Crystal; Space group; Case; Theory; Remark; Result
TiRu; Pm-3m, No. 221; Si diffusing by the vacancy mechanism, occupying the Ru lattice site, associated with a missing Ru atom; r²SCAN; "not checked against measurements; a structure wasn't relaxed in its final electronic state; an upper bound; activation energies built on it missed their lab check"; "migration barrier (in all three dimensions) 4.12 eV; top of the highest hop in which the guest moves (above the lowest guest-vacancy pair) 2.42 eV"
TaN; P-62m, No. 189; W diffusing by the vacancy mechanism, occupying the Ta lattice site, associated with a missing Ta atom; HSE06 on r2SCAN geometries; "not checked against measurements; a lower path may be missing; a hybrid on so coarse a k-mesh is unreliable in a metal; activation energies built on it missed their lab check"; migration barrier (within the (001) plane) 4.57 eV
Σ5 (210)[001] symmetric tilt grain-boundary diffusion of interstitial N in CsCl-type NiAl; -; -; GGA-PBEsol; not checked against measurements; "migration barrier (along [001]) 0.67 eV; migration barrier (along [1-20]) 1.54 eV; migration barrier in the easiest direction minus the bulk's 0.16 eV; migration barrier in the easiest direction minus the bulk's, plus the segregation energy -1.42 eV"
diffusion of the pair of substitutional Ge and a vacancy on Si sites along the (114)[1-10] symmetric tilt grain boundary in C11b WSi2; -; -; RPBE; not checked against measurements; "migration barrier (along [1-10]) 1.79 eV; migration barrier (along [22-1]) 2.62 eV; migration barrier in the easiest direction minus the bulk's 1.04 eV"
TiSi; Pnma, No. 62; Mg diffusing by the vacancy mechanism, Si-site substitution plus Si vacancy, b < c < a cell convention; PBEsol on r2SCAN geometries; "not checked against measurements; an upper bound; activation energies built on it missed their lab check"; "migration barrier (along [010]) 2.89 eV; upper bound on the migration barrier (in all three dimensions) 3.05 eV; top of the highest hop in which the guest moves (above the lowest guest-vacancy pair) 2.23 eV"
diffusion of the Cu vacancy along the coincidence interface of Al-terminated θ-CuAl2(001) with Ti(0001); -; 3:15 surface unit cells, twist angle 15°, in-plane strain in Ti of 0.1% and -3.6%; r²SCAN; "this method missed its lab check; an idealized interface; metastable, as the host can rebuild around the defect; the host has moments that may be an artifact; not relaxed in its magnetic state; the interface was relaxed in a higher electronic state"; "migration barrier (along [010]) 1.76 eV; migration barrier (along [-100]) 1.76 eV; migration barrier in the easiest direction minus the bulk's 0.92 eV; migration barrier in the easiest direction minus the bulk's, plus the segregation energy 0.47 eV"
OsAl; Pm-3m; Mo migration by the vacancy mechanism, starting from Mo on Os's site and a vacancy of Os, whose lowest pair has Mo moved to Al's site; RPBE on r2SCAN geometries; "not checked against measurements; an upper bound; activation energies built on it missed their lab check"; "migration barrier (in all three dimensions) 2.95 eV; top of the highest hop in which the guest moves (above the lowest guest-vacancy pair) 1.87 eV"
diffusion of the pair of substitutional Ti and a vacancy on Al sites along the coincidence interface of Al3Sc(111) with Ti-terminated TiN(111); -; coincidence-site match of 1:4 surface cells, θ = 0°, TiN strain -3.4%, -3.4%; RPBE; "the same calculation in r2SCAN missed its lab check; an idealized interface; not relaxed in its magnetic state"; "migration barrier (along [10-1]) 1.12 eV; migration barrier (along [-12-1]) 1.12 eV; migration barrier in the easiest direction minus the bulk's 0.11 eV; migration barrier in the easiest direction minus the bulk's, plus the segregation energy 0.31 eV"